DFT results

Calculations on TlBi in #221 (under 0.5 GPa pressure) with RPBE yield a density of electronic states g(E) within roughly 0.2 eV on either side of the Fermi level of 0.540 states/eV per atom and an average v$_F$ of 11.77 10⁵ m/s.